Relaxed structures from a DFT study of interstitial O at the Ga core of the 30° Shockley partial in GaAs (F-43m)

They can include metastable forms and reference structures, such as a clean host or a free molecule. Learned potentials proposed many of the starting structures, and made any amorphous part.

The defect in the dipole's cell (As288Ga288O, charge +2), relaxed in r2SCAN:
577
Lattice="21.4436 -19.6645 0.9696 20.3312 19.6645 -0.8532 0 0 16.0337" pbc="T T T"
As 12.494 9.397 -0.356
Ga 28.722 10.225 -0.288
As 17.196 6.13 -0.182
Ga 26.446 6.957 -0.195
As 19.486 9.398 -0.166
As 26.422 9.401 -0.208
Ga 14.826 10.212 -0.237
Ga 21.8 10.213 -0.159
As 14.85 12.677 -0.216
Ga 24.11 13.482 -0.154
As 21.909 2.853 -0.063
Ga 17.261 3.68 -0.114
Ga 24.204 3.678 -0.083
As 24.148 6.128 -0.146
Ga 19.512 6.945 -0.148
As 21.801 12.666 -0.128
Ga 17.178 13.501 -0.137
As 24.133 15.935 -0.083
As 17.229 15.96 -0.048
Ga 19.565 16.785 -0.031
As 12.973 -0.457 0.143
Ga 15.219 0.412 0.057
Ga 22.037 0.403 0.057
Ga 12.99 -2.916 0.287
Ga 26.853 -2.874 0.264
As 29.285 -6.961 0.412
As 31.636 -3.636 0.422
Ga 10.73 -6.299 0.466
Ga 31.613 -6.12 0.509
As 10.758 -3.892 0.474
As 8.393 -7.007 0.592
Ga 6.096 -2.898 0.715
Ga 33.993 -2.862 0.795
As 6.133 -0.426 0.85
As 34.185 -0.421 1.039
Ga 3.894 0.442 0.955
As 41.16 -0.415 1.091
Ga 38.846 0.398 1.2
As 4.217 2.882 1.198
Ga 6.579 3.681 1.264
As 6.634 6.138 1.369
Ga 34.493 3.778 1.482
As 34.53 6.213 1.519
As 32.163 3.092 1.582
Ga 8.98 6.916 1.56
Ga 11.326 10.233 1.623
As 11.428 2.805 1.683
As 13.689 6.124 1.724
Ga 29.899 7.018 1.698
As 29.891 9.45 1.703
As 9.579 -0.62 1.762
Ga 32.151 0.695 1.809
Ga 13.744 3.669 1.8
As 27.615 6.155 1.801
Ga 16.016 6.941 1.804
As 16.001 9.397 1.777
As 22.958 9.395 1.842
Ga 18.322 10.216 1.834
Ga 25.264 10.212 1.807
As 25.259 12.66 1.832
As 18.435 2.857 1.916
As 25.372 2.86 1.926
Ga 20.743 3.675 1.93
Ga 27.652 3.708 1.866
As 20.678 6.126 1.865
Ga 22.986 6.944 1.858
As 18.335 12.673 1.863
Ga 20.655 13.492 1.884
Ga 23.018 16.776 1.948
As 30.04 -0.417 2.009
As 20.701 15.946 1.961
As 16.288 -0.414 2.117
As 23.214 -0.421 2.073
Ga 11.766 0.393 2.076
Ga 18.586 0.41 2.077
Ga 25.502 0.41 2.056
As 18.715 -16.796 2.201
Ga 21.031 -15.958 2.17
As 21.101 -13.503 2.247
As 21.046 -3.685 2.197
Ga 16.415 -2.865 2.218
Ga 23.355 -2.872 2.205
Ga 16.507 -12.653 2.302
Ga 23.424 -12.687 2.259
As 16.506 -10.208 2.328
As 23.448 -10.23 2.289
Ga 18.817 -9.398 2.288
Ga 25.773 -9.423 2.336
As 25.766 -6.963 2.313
As 18.793 -6.948 2.273
Ga 14.16 -6.15 2.35
Ga 21.104 -6.137 2.261
As 14.121 -3.699 2.306
As 28.055 -3.689 2.304
Ga 30.378 -2.852 2.345
Ga 28.091 -6.153 2.389
Ga 9.555 -3.007 2.404
As 30.447 -10.271 2.489
Ga 11.877 -9.425 2.466
As 11.864 -6.987 2.493
As 32.792 -6.953 2.545
Ga 7.231 -6.197 2.61
Ga 35.127 -6.148 2.744
As 7.248 -3.754 2.664
Ga 7.485 0.412 2.741
As 35.181 -3.684 2.809
Ga 37.523 -2.802 2.92
As 2.82 -0.424 2.96
Ga 0.535 0.418 3.01
As 37.513 -0.344 3.111
Ga 34.969 0.448 3.302
As 7.794 2.823 3.257
O 32.866 0.712 3.499
As 35.564 2.874 3.454
Ga 10.169 3.578 3.609
As 10.162 6.063 3.596
Ga 33.383 7 3.552
Ga 31.087 3.798 3.682
As 31.065 6.227 3.679
Ga 12.492 6.919 3.702
As 12.495 9.393 3.652
Ga 28.73 10.242 3.721
As 14.929 2.852 3.848
As 17.19 6.124 3.826
Ga 26.453 6.963 3.811
As 19.486 9.398 3.841
As 26.429 9.41 3.801
Ga 14.827 10.209 3.767
Ga 21.802 10.216 3.849
As 14.848 12.672 3.784
As 21.918 2.856 3.945
As 28.831 2.886 3.855
Ga 17.253 3.671 3.898
Ga 24.213 3.682 3.923
As 24.155 6.132 3.862
Ga 19.508 6.943 3.86
As 21.811 12.672 3.877
Ga 17.174 13.5 3.862
Ga 24.125 13.493 3.853
As 17.223 15.96 3.932
As 24.174 15.95 3.922
Ga 28.938 0.432 4.024
Ga 19.553 16.783 3.973
As 19.775 -0.416 4.078
As 26.665 -0.42 4.082
Ga 15.063 0.409 4.09
Ga 22.065 0.407 4.068
As 22.18 -16.786 4.159
Ga 17.555 -15.971 4.216
Ga 24.509 -15.955 4.176
As 17.583 -3.687 4.22
As 24.536 -3.691 4.231
Ga 19.884 -2.867 4.193
As 12.738 -0.434 4.198
As 17.629 -13.508 4.288
As 24.581 -13.5 4.265
Ga 19.944 -12.683 4.257
Ga 26.914 -12.693 4.331
As 19.964 -10.226 4.288
Ga 15.354 -9.403 4.346
Ga 22.283 -9.412 4.289
As 15.331 -6.958 4.338
As 22.268 -6.956 4.274
Ga 17.636 -6.137 4.28
Ga 24.588 -6.148 4.302
Ga 12.943 -2.881 4.298
Ga 26.851 -2.871 4.27
As 13.051 -10.233 4.432
As 26.948 -10.231 4.354
As 29.295 -6.949 4.417
As 31.654 -3.606 4.421
Ga 29.282 -9.426 4.465
Ga 10.671 -6.131 4.484
Ga 31.624 -6.098 4.511
As 10.638 -3.655 4.497
As 8.382 -6.981 4.602
Ga 6.164 -2.902 4.716
As 6.403 -0.439 4.811
Ga 34.042 -2.926 4.857
Ga 4.074 0.415 4.928
As 41.117 -0.417 5.087
Ga 38.814 0.405 5.085
As 4.243 2.871 5.194
Ga 32.373 0.633 5.294
Ga 6.593 3.671 5.257
As 6.643 6.132 5.365
As 34.451 -0.56 5.469
Ga 34.513 3.801 5.471
As 34.54 6.229 5.545
Ga 8.984 6.916 5.56
Ga 11.326 10.233 5.629
As 11.386 2.782 5.714
As 32.228 3.026 5.689
As 13.677 6.107 5.736
Ga 29.903 7.014 5.693
As 29.893 9.447 5.707
Ga 13.723 3.645 5.817
Ga 27.662 3.705 5.846
As 27.618 6.153 5.807
Ga 16.008 6.932 5.812
As 15.996 9.391 5.784
As 22.956 9.393 5.85
Ga 18.319 10.213 5.839
Ga 25.262 10.208 5.814
As 25.254 12.654 5.845
As 18.44 2.857 5.921
As 25.38 2.86 5.934
Ga 20.745 3.676 5.934
As 20.679 6.127 5.871
Ga 22.986 6.943 5.863
As 18.335 12.673 5.864
Ga 20.656 13.493 5.887
Ga 23.024 16.786 5.941
As 30.229 -0.365 6.004
As 20.706 15.95 5.957
As 16.308 -0.42 6.066
As 23.224 -0.418 6.096
Ga 18.599 0.41 6.052
Ga 25.516 0.411 6.072
As 18.709 -16.796 6.193
Ga 21.025 -15.955 6.168
As 21.05 -3.682 6.212
Ga 16.415 -2.87 6.212
Ga 23.36 -2.869 6.216
As 21.1 -13.499 6.25
Ga 23.421 -12.678 6.265
Ga 16.517 -12.647 6.309
As 16.51 -10.203 6.343
As 23.45 -10.222 6.297
Ga 18.821 -9.394 6.298
Ga 25.777 -9.414 6.345
As 25.776 -6.953 6.32
As 18.795 -6.944 6.288
Ga 14.165 -6.154 6.342
Ga 21.107 -6.134 6.272
As 14.123 -3.704 6.284
As 28.074 -3.672 6.304
Ga 30.394 -2.816 6.337
Ga 11.628 0.383 6.271
Ga 11.877 -9.429 6.433
As 11.866 -6.993 6.432
Ga 28.103 -6.139 6.392
As 30.449 -10.272 6.494
As 32.795 -6.954 6.551
Ga 7.225 -6.208 6.633
Ga 9.522 -3.005 6.621
As 7.223 -3.77 6.711
Ga 35.148 -6.21 6.774
As 35.211 -3.762 6.856
Ga 37.552 -2.897 6.94
As 2.843 -0.412 6.901
Ga 7.347 0.433 6.938
Ga 0.545 0.424 6.966
As 37.826 -0.439 7.18
As 9.515 -0.613 7.25
Ga 35.604 0.459 7.331
As 7.756 2.851 7.284
As 35.634 2.916 7.446
Ga 10.147 3.596 7.63
As 10.153 6.074 7.607
Ga 33.38 7.038 7.557
Ga 31.056 3.819 7.668
As 31.07 6.243 7.688
Ga 12.487 6.92 7.711
As 12.494 9.393 7.66
Ga 28.723 10.223 7.728
As 17.194 6.13 7.833
Ga 26.449 6.954 7.815
As 19.485 9.398 7.847
As 26.423 9.399 7.808
Ga 14.833 10.188 7.787
As 14.864 12.646 7.814
As 14.948 2.849 7.854
As 28.82 2.906 7.865
Ga 17.259 3.68 7.901
Ga 24.21 3.68 7.926
As 24.149 6.129 7.87
Ga 19.51 6.945 7.866
Ga 21.799 10.214 7.856
As 21.8 12.667 7.885
Ga 17.191 13.477 7.881
Ga 24.11 13.484 7.86
As 24.132 15.936 7.931
Ga 29.016 0.466 7.98
As 21.913 2.855 7.953
As 17.254 15.936 7.965
Ga 19.587 16.776 7.99
As 19.741 -0.412 8.091
As 26.734 -0.412 8.079
Ga 15.216 0.412 8.074
Ga 22.043 0.405 8.078
As 22.183 -16.782 8.155
Ga 24.517 -15.957 8.172
Ga 17.614 -15.94 8.222
As 17.569 -3.679 8.23
As 24.552 -3.681 8.238
Ga 19.874 -2.862 8.2
As 12.97 -0.457 8.16
As 17.653 -13.487 8.297
As 24.584 -13.502 8.263
Ga 19.965 -12.67 8.266
Ga 26.92 -12.702 8.333
As 19.976 -10.216 8.297
Ga 22.293 -9.403 8.299
As 15.319 -6.946 8.349
As 22.279 -6.948 8.282
Ga 17.627 -6.13 8.289
Ga 24.599 -6.139 8.308
Ga 12.989 -2.916 8.303
Ga 26.872 -2.867 8.272
As 13.031 -10.189 8.443
As 26.95 -10.236 8.359
Ga 15.347 -9.393 8.354
As 29.295 -6.95 8.424
As 31.643 -3.61 8.419
Ga 29.283 -9.429 8.472
Ga 10.729 -6.299 8.483
Ga 31.624 -6.107 8.517
As 10.757 -3.892 8.49
As 8.393 -7.008 8.61
Ga 6.095 -2.896 8.729
Ga 34.012 -2.911 8.826
As 6.132 -0.424 8.864
Ga 3.893 0.444 8.967
As 41.236 -0.426 9.122
As 34.294 -0.437 9.202
Ga 38.962 0.421 9.184
As 4.216 2.885 9.211
Ga 6.579 3.682 9.279
As 6.634 6.139 9.384
Ga 34.56 3.801 9.474
As 34.541 6.227 9.535
Ga 32.235 0.679 9.616
Ga 8.98 6.916 9.575
Ga 11.327 10.23 9.638
As 11.426 2.805 9.699
As 32.237 3.06 9.674
As 13.689 6.122 9.74
Ga 29.901 7.013 9.706
As 29.892 9.447 9.72
As 9.576 -0.619 9.776
Ga 13.742 3.668 9.816
As 27.615 6.157 9.817
Ga 16.018 6.932 9.825
As 16.005 9.385 9.802
Ga 25.262 10.213 9.82
As 25.258 12.661 9.847
As 18.433 2.857 9.93
As 25.373 2.86 9.94
Ga 20.739 3.677 9.941
Ga 27.647 3.711 9.862
As 20.675 6.128 9.88
Ga 22.982 6.946 9.87
As 22.955 9.396 9.857
Ga 18.326 10.206 9.853
As 18.343 12.662 9.884
Ga 20.662 13.485 9.904
As 20.713 15.94 9.984
Ga 23.028 16.774 9.968
As 16.284 -0.414 10.133
As 23.241 -0.416 10.086
As 30.154 -0.403 10.081
Ga 11.763 0.393 10.092
Ga 18.581 0.41 10.091
Ga 25.54 0.412 10.06
As 18.741 -16.78 10.21
Ga 21.057 -15.949 10.182
As 21.053 -3.68 10.213
Ga 16.414 -2.865 10.235
Ga 23.364 -2.868 10.219
As 21.112 -13.495 10.261
Ga 23.434 -12.681 10.275
Ga 16.524 -12.646 10.314
As 16.511 -10.203 10.345
As 23.455 -10.223 10.306
Ga 18.823 -9.394 10.303
As 25.776 -6.953 10.329
As 18.797 -6.944 10.29
Ga 21.109 -6.132 10.276
As 14.12 -3.699 10.322
As 28.074 -3.676 10.317
Ga 25.78 -9.415 10.352
Ga 14.16 -6.15 10.366
Ga 28.104 -6.145 10.402
Ga 9.553 -3.006 10.42
Ga 30.409 -2.868 10.372
As 30.447 -10.27 10.505
Ga 11.875 -9.422 10.482
As 11.862 -6.985 10.51
As 32.792 -6.953 10.559
Ga 7.229 -6.192 10.623
As 7.246 -3.75 10.679
Ga 35.135 -6.18 10.766
As 35.188 -3.711 10.84
Ga 7.483 0.413 10.757
Ga 37.541 -2.892 10.937
As 2.846 -0.427 10.985
Ga 0.574 0.425 11.043
As 37.728 -0.423 11.142
Ga 35.468 0.479 11.214
As 7.792 2.824 11.274
As 35.628 2.923 11.46
Ga 10.168 3.578 11.625
As 10.162 6.063 11.613
Ga 33.391 7.004 11.567
Ga 31.037 3.805 11.7
As 31.07 6.231 11.694
Ga 12.491 6.917 11.718
As 12.494 9.392 11.669
Ga 28.723 10.252 11.729
As 17.19 6.121 11.847
Ga 26.444 6.966 11.822
As 26.425 9.413 11.814
Ga 14.827 10.201 11.788
As 14.852 12.664 11.809
As 14.928 2.852 11.864
As 28.8 2.901 11.879
Ga 17.253 3.669 11.916
Ga 24.202 3.685 11.932
As 24.148 6.134 11.874
Ga 19.508 6.941 11.879
As 19.488 9.395 11.862
Ga 21.803 10.214 11.868
As 21.814 12.669 11.899
Ga 17.181 13.481 11.885
Ga 24.127 13.492 11.871
As 24.177 15.949 11.944
As 21.911 2.856 11.956
As 17.234 15.941 11.966
Ga 19.566 16.773 11.996
As 19.772 -0.417 12.087
As 26.692 -0.422 12.099
Ga 15.061 0.409 12.106
Ga 22.062 0.407 12.07
Ga 28.957 0.467 12.058
As 22.191 -16.78 12.18
Ga 24.519 -15.952 12.195
Ga 17.619 -15.938 12.234
As 17.583 -3.687 12.236
As 24.544 -3.686 12.246
Ga 19.884 -2.867 12.206
As 12.735 -0.434 12.214
As 17.648 -13.485 12.307
As 24.585 -13.498 12.282
Ga 19.965 -12.671 12.274
Ga 26.917 -12.692 12.349
As 19.972 -10.216 12.305
Ga 22.29 -9.405 12.306
As 22.274 -6.95 12.29
Ga 17.636 -6.137 12.295
Ga 24.594 -6.144 12.317
Ga 12.942 -2.881 12.315
Ga 26.864 -2.877 12.287
As 13.05 -10.231 12.448
As 26.948 -10.23 12.371
Ga 15.355 -9.404 12.362
As 15.331 -6.958 12.354
As 29.292 -6.951 12.436
As 31.644 -3.624 12.448
Ga 29.282 -9.428 12.482
Ga 10.669 -6.129 12.5
Ga 31.624 -6.118 12.533
As 10.636 -3.653 12.513
As 8.379 -6.973 12.615
Ga 6.167 -2.901 12.736
Ga 34.009 -2.897 12.839
As 6.41 -0.439 12.833
Ga 4.084 0.416 12.956
As 41.153 -0.426 13.115
As 34.273 -0.422 13.164
Ga 38.878 0.425 13.175
As 4.245 2.872 13.216
Ga 6.595 3.671 13.276
As 6.644 6.132 13.383
Ga 34.549 3.796 13.507
As 34.537 6.223 13.557
Ga 8.985 6.916 13.578
Ga 11.327 10.23 13.647
Ga 32.215 0.674 13.691
As 11.386 2.782 13.731
As 32.225 3.059 13.695
Ga 29.885 7.037 13.698
As 29.885 9.464 13.712
Ga 13.724 3.645 13.834
As 13.677 6.108 13.754
As 27.606 6.163 13.82
Ga 16.008 6.931 13.832
As 15.996 9.391 13.806
Ga 25.262 10.207 13.831
As 18.439 2.855 13.938
As 25.355 2.861 13.943
Ga 27.626 3.718 13.88
As 20.679 6.125 13.889
Ga 22.985 6.942 13.881
As 22.957 9.392 13.868
Ga 18.32 10.212 13.861
As 18.335 12.672 13.892
As 25.255 12.653 13.864
Ga 20.657 13.491 13.908
Ga 20.744 3.675 13.951
As 20.707 15.947 13.984
Ga 23.025 16.784 13.963
As 16.308 -0.42 14.081
As 23.205 -0.422 14.097
As 30.13 -0.413 14.106
Ga 18.599 0.408 14.065
Ga 25.49 0.412 14.072
As 18.726 -16.781 14.224
Ga 21.045 -15.95 14.194
As 21.047 -3.684 14.226
Ga 16.415 -2.87 14.228
Ga 23.356 -2.872 14.23
As 21.105 -13.496 14.272
Ga 23.426 -12.677 14.285
Ga 16.52 -12.65 14.331
As 23.45 -10.222 14.315
Ga 18.82 -9.396 14.316
As 25.771 -6.956 14.339
As 18.793 -6.946 14.304
Ga 21.105 -6.137 14.288
As 14.122 -3.704 14.3
As 28.063 -3.682 14.33
Ga 11.629 0.383 14.289
As 16.508 -10.205 14.36
Ga 11.876 -9.428 14.45
Ga 25.776 -9.417 14.363
As 11.866 -6.991 14.447
Ga 14.164 -6.154 14.359
Ga 28.098 -6.15 14.415
Ga 30.396 -2.879 14.394
As 30.448 -10.272 14.512
As 32.79 -6.957 14.573
Ga 9.523 -3.005 14.64
Ga 7.225 -6.207 14.65
As 7.225 -3.77 14.73
Ga 35.132 -6.174 14.771
As 35.18 -3.712 14.847
Ga 37.533 -2.889 14.948
As 2.844 -0.413 14.926
Ga 0.546 0.422 15.007
Ga 7.351 0.433 14.959
As 37.729 -0.428 15.155
Ga 35.47 0.448 15.215
As 9.517 -0.613 15.271
As 7.758 2.851 15.303
As 35.616 2.9 15.479
Ga 10.148 3.597 15.648
As 10.154 6.076 15.625
Ga 33.374 7.031 15.581
Ga 31.003 3.87 15.688
As 31.046 6.28 15.681
Ga 12.488 6.923 15.728
As 14.95 2.849 15.871
As 28.786 2.906 15.873
As 19.736 -0.414 16.105
As 26.646 -0.422 16.088
Ga 28.897 0.462 16.054
As 22.183 -16.784 16.185
Ga 24.517 -15.959 16.196
As 17.567 -3.68 16.246
Ga 19.872 -2.864 16.216
Ga 17.598 -15.949 16.252
As 17.644 -13.494 16.319
As 24.583 -13.504 16.283
Ga 19.957 -12.676 16.286
As 19.971 -10.222 16.315
Ga 22.287 -9.409 16.317
As 22.272 -6.955 16.299
Ga 17.626 -6.132 16.306
Ga 24.59 -6.147 16.327
As 24.538 -3.691 16.256
Ga 26.918 -12.706 16.351
As 26.946 -10.242 16.378
Ga 15.344 -9.395 16.372
As 15.317 -6.947 16.365
As 13.03 -10.193 16.457
Ga 29.278 -9.436 16.49
